Computed values

formula  symmetry  case  functional  ionization energy [eV]
rhombohedral CH₃O₃PPb(101̄0) slab  R3̄, no. 148  top layer H (out of H₂O), then H, HC (out of H₃CPO), H, H, CO, O (out of HO), H₂P (out of H₂CP), Pb, O, HO (out of H₂O) and CO, from the bulk band edges  r2SCAN+rVV10  6.32
monoclinic ZnNbO₃F(201̄) slab  C2/m, no. 12  top layer F, then Zn and 2 O, from the bulk band edges  HSE06  8.36
Sr2MgMoO6  I4/m  (001) surface, ending in MgMoO4 over Sr2O2, from the bulk band edges  r²SCAN  6.36
BaFe4InO7  P21  (001) surface, ending in O over Fe, O and Fe, from the bulk band edges  HSE06  5.25